Computed values

RPBE gives Cu substituting for Sc at the Σ11 (113)[1-10] symmetric tilt grain boundary in L12 Al3Sc (0.9 solute atoms per nm²) (remark: not checked against measurements) a segregation energy from the same sort of site in bulk Al3Sc (negative if bound) (most stable site) of -0.92 eV.